Calculated properties

According to r2SCAN, cadmium at the vanadium position in tetragonal ZnV2O4 (1 in 8) (remark: not the ground state) has an electronic DOS in a window of about ±0.4 eV centered on the Fermi energy of 0.301 states/eV per atom, a spin polarization ratio near the Fermi energy of 99.97 %, a total magnetic moment per cell of 13 Bohr magnetons and a maximum local spin moment of 1.560 Bohr magnetons. According to BEEF-vdW, a slab model of the (100) surface of Au1 Bi2 Sr1 (about 7 Å thick (on the ordered crystal's own axes), with Ba for the outermost Sr) has an E_vac − E_F of 3.34 eV. At the PBEsol level, Sc4 Se1 Te4 [C2/m] shows a bulk modulus K of 54 GPa. According to r2SCAN, zinc at the indium position in Al1 C1 In1 Sc2 [P4/mmm] (25% Zn) has an electronic DOS in a window of about ±0.4 eV centered on the Fermi energy of 0.301 states/eV per atom. At the r2SCAN level, C1 Fe2 La1 Si2 Y1 [Cm] shows an electronic DOS in a window of about ±0.4 eV centered on the Fermi energy of 0.465 states/eV per atom, a Hill shear modulus of 66.13 GPa, a Hill-averaged Young's modulus of 164.1 GPa, a mixing enthalpy with respect to C2/m Y2Fe2CSi2 and C2/m La2Fe2CSi2 of 29.92 meV/atom, a Poisson's ratio (Hill) of 0.241 and a polycrystalline P-wave velocity of 5.757 km/s. At the SevenNet-l3i5 (machine-learned potential) level, Au4 Ni1 Y5 [P4/mmm] (remark: without LO-TO splitting) shows a highest Γ-point phonon frequency of 168 1/cm. According to r²SCAN+SOC, the (110) Bi2 Ca3 Pd4 surface [C2/m] (8.4 Å film) has a theoretical E_gap of 0.00 eV. According to r2SCAN, a sheet of AlB2N3 [P63/mcm] (5 layers) has an EA of 1.75 eV. At the r2SCAN level, a neutral La-on-Al antisite in La3AuAl3Si2 [P31m] (27-atom cell) shows an electronic DOS in a window of about ±0.4 eV centered on the Fermi energy of 0.514 states/eV per atom. According to vdW-DF-cx, a neutral Po vacancy (site 2 of 2) in Cs3PoSe [P-6] (30-atom cell) (remark: doubtful: the moment doesn't fit the electron count, so bands are partly filled on this k-mesh) has a total magnetic moment per cell of 1 Bohr magnetons and a maximum local spin moment of 0.007 Bohr magnetons. According to r2SCAN, As4 Bi1 Pt4 Sb3 [R3] has a theoretical density of 11.02 g/cm3, a mean nearest-neighbor separation of 2.574 Å, a unit cell dimension a of 8.942 Å, a cell length c of 10.80 Å, a mean interatomic distance between antimony and its 4 nearest neighbouring atoms of 2.658 Å and a mean interatomic distance between bismuth and its 4 nearest neighbouring atoms of 2.719 Å. At the HSEsol level, antimony at the phosphorus position in Al3 In1 N3 P1 [Pm] (1 in 4) (remark: doubtful: the k-points may have missed a band edge, or a crossing of bands) shows a theoretical occupied-unoccupied gap of 0.120 eV. According to HSE12, Ca2 Sr2 Zn3 [R-3m] has an electronic DOS in a window of about ±0.2 eV centered on the Fermi energy of 0.492 states/eV per atom. According to HSE06, Mo1 Se8 Ti5 [P1] (far pair) has an electronic DOS in a window of about ±0.4 eV centered on the Fermi energy of 0.383 states/eV per atom. At the PBEsol level, Ga4 Nb1 O16 Ta3 [C2] shows an enthalpy of formation of -2.51 eV atom⁻¹. At the HSE06+D3(BJ) level, neutral xenon in an interstitial position in Br2 N3 S2 V1 [P-1] (32-atom cell) shows a theoretical width of the largest electronic gap close to E_F of 1.585 eV and a theoretical occupied-unoccupied gap of 1.585 eV.